Computed values

r2SCAN+rVV10 predicts that C16H12F4N2 in P21/c has an E(VB) − E(VB−1) of 0.00 eV. r2SCAN+rVV10 gives BaPb2Br6 in P-31m, #162 an E(VB) − E(VB−1) of 0.19 eV. DFT-r2SCAN predicts that Cs3RbTe2O8 in P-3m1, #164 has an E(VB) − E(VB−1) of 0.00 eV. DFT-r2SCAN predicts that perovskite LaZrO2N has an E(VB) − E(VB−1) of 0.00 eV. DFT-r2SCAN gives calcium thioaluminate (CaAl2S4) in Fddd, #70 an E(VB) − E(VB−1) of 0.00 eV. r2SCAN+rVV10 gives Ra2AsCl in R-3m, #166 an E(VB) − E(VB−1) of 0.00 eV. DFT-r2SCAN predicts that LiGeVO5 in P2_1/m, #11 has an E(VB) − E(VB−1) of 0.38 eV. DFT-r2SCAN gives CsSc3(SeO3)2F6 in P-3m1 an E(VB) − E(VB−1) of 0.00 eV. r2SCAN+rVV10 predicts that Rb3SBr in Pnma, #62 has an E(VB) − E(VB−1) of 0.00 eV. DFT-r2SCAN gives InV3O9 in C2/c, #15 an E(VB) − E(VB−1) of 0.00 eV. r2SCAN+rVV10 predicts that CsLa3CBr6 in C2/m, #12 has an E(VB) − E(VB−1) of 1.39 eV. DFT-r2SCAN gives Li4GaRh3O8 in R-3m, #166 an E(VB) − E(VB−1) of 0.12 eV. DFT-r2SCAN predicts that SrAg2SiF8 in P2/m, #10 has an E(VB) − E(VB−1) of 0.23 eV. r2SCAN+rVV10 predicts that C16H17N3O4 in P-1, #2 has an E(VB) − E(VB−1) of 0.19 eV. DFT-r2SCAN predicts that BCBF (BaCa(BO3)F) in Cm, #8 has an E(VB) − E(VB−1) of 0.48 eV. DFT-r2SCAN predicts that Cs2RbBiF6 in Fm-3m, #225 has an E(VB) − E(VB−1) of 2.17 eV.